HSE06 ΔSCF on r2SCAN geometries run on a-Ga-Zn-O (cation ratio Ga:Zn = 5:1), Ga atom (neighbours O at 1.84, 1.84, 1.87 and 1.87 Å; nearest metal Ga at 2.92 Å; 2.0 Å from the defect) at an O vacancy (charge +2; the missing O was bonded to 3 Ga; nearest metals Ga at 1.8 Å, Ga at 2.0 Å, Ga at 2.4 Å, Ga at 3.2 Å and Ga at 3.2 Å) (remark: not checked against measurements; a learned potential made the glass; without the cell's charged background, about 0.2 eV higher per unit of positive charge) finished: Ga 2p core-level binding energy shift relative to the Ga average in the defect-free film = 0.48 eV
r2SCAN ΔSCF run on amorphous In-Ga-Zn oxide (In:Ga:Zn = 2:3:1), Ga atom (neighbours O at 1.88, 1.91, 1.98 and 2.06 Å; H at 1.70 Å; nearest metal Ga at 3.25 Å; 1.7 Å from the defect) at interstitial H (charge -1; as H on metal; nearest metals Ga at 1.7 Å, In at 2.2 Å, Ga at 2.8 Å, Zn at 2.9 Å and In at 3.0 Å) (remark: not checked against measurements; a learned potential made the glass; usually not the lowest form at this charge; includes a lasting rearrangement of the glass; without the cell's charged background, about 0.2 eV higher per unit of positive charge) finished: Ga 2p core-level binding energy shift relative to the Ga average in the defect-free film = -0.16 eV